Calculated properties

intermetallic Cu5Sn2 (Cmcm) was studied in r2SCAN, from the Fermi surface, where its average plasma frequency ω_p equals 7.48 eV. Within HSE06, Ba5Ce4ZrO15 (C2/m) is found to have a net spin moment of 0.00 μ_B/atom. Within r2SCAN+U, Ni2FeSbO6 (R3) is found to have a highest longitudinal piezoelectric charge constant of 3.1 pC/N, a highest longitudinal piezoelectric stress constant of 0.63 C/m2, a largest thin-film transverse piezoelectric coefficient e31,f of 0.55 C/m2, a hydrostatic charge constant (d_h) of 0.8 pC/N, an algebraically smallest principal piezoelectric strain constant under a polar-axis field of 0.2 pC/N and a maximum shear piezoelectric coefficient of 6.2 pC/N. intermetallic LiSc3Rh4 (R-3m) was studied in r²SCAN, where its bulk elastic modulus equals 136 GPa. Within r²SCAN, Y6Se2S (P2_1/c) is found to have a net spin moment of 0.00 μ_B/atom. Within r2SCAN+U, MgZnNi3O8 (magnesium zinc nickel oxide) (R3m) is found to have a net spin moment of 0.00 μ_B/atom. TlBa2FeO5 (thallium barium iron oxide) (C2/c) was studied in r2SCAN+U, where its largest atom-resolved magnetic moment equals 3.65 Bohr magnetons, its magnetization equals 0.00 T and its ferromagnetic stabilization energy relative to the lowest competing magnetic order equals -160 meV per magnetic atom. Within r²SCAN, Mg2HgSe3 (magnesium mercury selenide) (Cc) is found to have a shear modulus G of 16 GPa and a Young's modulus of 44 GPa.